C6H4BBrO2 [C2/c], -0.75% biaxial strain in the (001) plane by r2SCAN meta-GGA (remark: doubtful) -> mh* (harmonic average over directions) 2.982 m_0